Ta2Pt2GaAl in P-4m2 by HSE06, of the electrons alone, at long wavelengths => birefringence Δn 0.007, index of refraction 4.150
K₅AuP₂ in P6₃/mmc, no. 194 by r²SCAN, of the electrons alone, at long wavelengths => birefringence Δn 0.550, index of refraction 2.291
KAsF6 in R-3 by r²SCAN, of the electrons alone, at long wavelengths => birefringence Δn 0.001, index of refraction 1.383
ZnCl₂ in P3₁21, no. 152 by r²SCAN, of the electrons alone, at long wavelengths => birefringence Δn 0.034, index of refraction 1.739; vs expt.: ZnCl2 (phase not stated): refractive index 1.687 (at 589 nm)
NaLiF₂ in P3m1, no. 156 by r²SCAN, of the electrons alone, at long wavelengths => birefringence Δn 0.003, index of refraction 1.346
spinel MgIn₂S₄ by r²SCAN, of the electrons alone, at long wavelengths => birefringence Δn 0.000, index of refraction 2.368
Be₂Os(CN)₆ in Immm, no. 71 by r²SCAN, of the electrons alone, at long wavelengths => birefringence Δn 0.110, index of refraction 1.651
HoOI in P4/nmm, no. 129 by r²SCAN, of the electrons alone, at long wavelengths => birefringence Δn 0.189, index of refraction 2.102
MoP₂H in R3̄m, no. 166 by r²SCAN, of the electrons alone, at long wavelengths => birefringence Δn 1.664, index of refraction 3.900
TlInSnTe4 in I222 by r²SCAN, of the electrons alone => birefringence Δn 0.399, index of refraction 3.150
Pb₃(AsO₄)₂ in R3̄m, no. 166 by r²SCAN, of the electrons alone, at long wavelengths => birefringence Δn 0.056, index of refraction 2.190; vs expt.: Pb3(AsO4)2 (P21/c): refractive index 2.14 (at 589 nm)
B1 PbS by r²SCAN, of the electrons alone, at long wavelengths => birefringence Δn 0.000, index of refraction 3.789; vs expt.: refractive index 4.19 (at 6000 nm)